With r2SCAN, we obtain for a neutral H interstitial in β-PtO2 [Pnnm] (24-atom cell, O-rich) a formation energy of -0.13 eV.

With PBEsol, we obtain for a neutral C vacancy in Mn2Zr2CGe2 [I4/mmm] (35-atom cell, from the pure elements) a formation energy of 0.74 eV.

Calculations on the neutral aluminum vacancy (V$_\text{Al}$) (14-fold site) in Al$_3$PtRu$_2$ [Cmmm] (24-atom supercell, referenced to the pure elements) with r2SCAN+SOC (remark: doubtful: it includes the strain energy of another functional's geometry) yield a formation energy of 4.64 eV.

Calculations on neutral interstitial lithium (Li$_\text{i}$) in RuScSr$_2$O$_6$ [R$\bar{3}$] (30-atom supercell, referenced to the pure elements) with PBEsol (remark: not the ground state) yield a formation energy of -0.51 eV.

Calculations on the neutral hafnium vacancy (V$_\text{Hf}$) in Sn$_2$HfSiO$_8$ [I$\bar{4}$m2] (48-atom supercell, referenced to the pure elements) with vdW-DF-cx (remark: doubtful: it includes the strain energy of another functional's geometry) yield a formation energy of 16.72 eV.

With vdW-DF2, we obtain for a neutral Zn vacancy (8-fold site) in Pd4Zn2SnGe [P4/mmm] (32-atom cell, from the pure elements) (remark: doubtful: it includes the strain energy of another functional's geometry) a formation energy of -0.45 eV.

Calculations on the neutral indium vacancy (V$_\text{In}$) (site 2 of 4) in AlIn$_2$As$_2$Sb [P1] (24-atom supercell, referenced to the pure elements) with HSE06 (remark: doubtful: it includes the strain energy of another functional's geometry) yield a formation energy of 3.10 eV.

With LDA, we obtain for neutral silicon on the tin site (Si$_\text{Sn}$) in SnGe$_{10}$Si [P3m1] (48-atom supercell, referenced to the pure elements) a formation energy of -0.19 eV.

Calculations on a neutral Ca vacancy in SrCaBi6 [P4/mmm] (32-atom cell, from the pure elements) with r2SCAN (remark: doubtful) yield a formation energy of 2.06 eV.

Calculations on the neutral germanium vacancy (V$_\text{Ge}$) (5-fold site) in AlCu$_4$Ca$_2$Ge$_3$ [P$\bar{4}$m2] (30-atom supercell, referenced to the pure elements) with LDA (remark: doubtful: it includes the strain energy of another functional's geometry) yield a formation energy of 2.49 eV.

With HSE06, we obtain for neutral titanium on the aluminum site (Ti$_\text{Al}$) (next to 10 Al and 2 Ti) in Al$_7$Ti [Fm$\bar{3}$m] (Ti-rich environment, 32 atoms per supercell) (remark: doubtful: it includes the strain energy of another functional's geometry) a formation energy of -1.18 eV.

With r2SCAN, we obtain for a neutral N vacancy (site 5 of 6) in GaAl5N6 [Amm2] (48-atom cell, from the pure elements) a formation energy of 5.92 eV.

With PET-OMAD-S (machine-learned potential), we obtain for a neutral Ti vacancy in TiTaNb2C3 [R3m] (28-atom cell, from the pure elements) a formation energy of 7.28 eV.

With r2SCAN, we obtain for a neutral Ni vacancy in PtNi2B [Cmcm] (24-atom cell, from the pure elements) a formation energy of 0.98 eV.

Calculations on the neutral phosphorus vacancy (V$_\text{P}$) (site 1 of 2) in Al$_2$Ga$_3$P$_3$Sb$_2$ [Cm] (30-atom supercell, referenced to the pure elements) with PBEsol yield a formation energy of 3.15 eV.

Calculations on the neutral rhodium vacancy (V$_\text{Rh}$) (site 3 of 5) in Rh$_{12}$Zr$_3$Sc [P4/mmm] (32-atom supercell, referenced to the pure elements) with r2SCAN+D3(BJ) yield a formation energy of 2.40 eV.

Calculations on the neutral barium vacancy (V$_\text{Ba}$) in Zn$_3$Au$_4$MgBa$_2$ [P$\bar{4}$m2] (30-atom supercell, referenced to the pure elements) with PBEsol yield a formation energy of 3.03 eV.

With r2SCAN, we obtain for neutral gallium on the indium site (Ga$_\text{In}$) (site 1 of 7) in GaIn$_7$As$_5$Sb$_3$ [R3m] (48-atom supercell, referenced to the pure elements) a formation energy of 0.16 eV.

Calculations on the neutral carbon vacancy (V$_\text{C}$) (4-fold site) in WSiC$_2$ [R3m] (28-atom supercell, referenced to the pure elements) with rev-vdW-DF2 (remark: doubtful: it includes the strain energy of another functional's geometry) yield a formation energy of 0.41 eV.

Calculations on a neutral Pd-on-Ni antisite in ScPd2Ni [P4/mmm] (32-atom cell, from the pure elements) with HSE06 (remark: doubtful: it includes the strain energy of another functional's geometry) yield a formation energy of -1.41 eV.

With PBEsol, we obtain for the neutral titanium vacancy (V$_\text{Ti}$) in TiTa$_2$C$_3$ [P$\bar{3}$m1] (48-atom supercell, referenced to the pure elements) a formation energy of 7.60 eV.

With LDA, we obtain for neutral osmium on the lithium site (Os$_\text{Li}$) (6-fold site) in OsLi$_4$H$_6$ [R$\bar{3}$c] (44-atom supercell, referenced to the pure elements) (remark: doubtful: it includes the strain energy of another functional's geometry) a formation energy of 4.45 eV.

Calculations on a neutral nitrogen interstitial (N$_\text{i}$) in Mn$_6$N [C2/m] (Mn-rich environment, 28 atoms per supercell) with PET-OMat-S (machine-learned potential) yield a formation energy of 0.25 eV.

Calculations on the neutral ruthenium vacancy (V$_\text{Ru}$) in RuSc$_2$LiO$_6$ [P2$_1$/c] (40-atom supercell, referenced to the pure elements) with r2SCAN+D3(BJ) (remark: not the ground state) yield a formation energy of 8.75 eV.